Computed values

Within SevenNet-l3i5 (machine-learned potential), Co5Ge3Ni (No. 193) (under an applied pressure of 2 GPa) is found to have a volume per atom of 12 A^3/atom. Cu2O4PdPt (No. 10) (-3% axial strain in the [001] direction) was studied in LDA (remark: doubtful), where its E(ε) − E(0) equals 9.593 meV atom⁻¹. S2Se8Sn3Zr2 (No. 156) was studied in HSE06+D3, where its volume per atom equals 26 A^3/atom. YScIn2N4 (I-4m2) was studied in mBJ, where its conduction-band effective mass equals 0.25 m0. Ta4OsFe3 (P4/mmm) was studied in r2SCAN, where its c13 equals 176.5 GPa, its c33 equals 350.6 GPa, its c44 equals 90.93 GPa, its highest spin magnetic moment among all atomic sites equals 1.913 μ_B, its ν_VRH equals 0.331 and its v_L (polycrystal) equals 4.831 km/s. ordered NaMg0.5Hg0.5F3 (No. 146) (R3 ordering, 50% unlike pairs) was studied in rMS-RPBEl (remark: doubtful: it includes the strain energy of another functional's geometry), where its total energy minus that of the R3 configuration in which 100% of pairs are unlike equals 4.559 meV atom⁻¹. Al4CuPt5 (No. 123) was studied in HSE06, where its near-Fermi-level density of states (DOS, window half-width ≈ 0.2 eV) equals 0.196 states/eV per atom. AlAu3BiSb (No. 11) was studied in MACE-MPA-0 (machine-learned potential), where its G_H equals 11.79 GPa, its aggregate Young's modulus Y (VRH) equals 32.89 GPa, its ν_VRH equals 0.394, its v_L (polycrystal) equals 2.415 km/s, its transverse elastic wave velocity in the polycrystal equals 1.009 km/s and its Debye temperature from elastic wave velocities equals 120.1 K. Within AM05+U, cubic perovskite BaNiO3 (at the lattice parameters of SrNiO3) is found to have a near-Fermi-level density of states (DOS, window half-width ≈ 0.2 eV) of 0.561 states/eV per atom and a highest spin magnetic moment among all atomic sites of 1.114 μ_B. ordered HfS0.5Se0.5Te (No. 25) (under an applied pressure of 2 GPa) was studied in r2SCAN, where its maximum first-shell bond length around selenium equals 2.778 angstrom and its relative change in volume ΔV/V_0 equals -4.636 %. Within LDA, SnIn2Se4 (R-3m) is found to have an E_form of -0.5 eV per atom. ordered CsCaP0.5As0.5 (No. 99) was studied in AM05, where its hole conductivity effective mass (directional harmonic mean) equals 1.046 m0.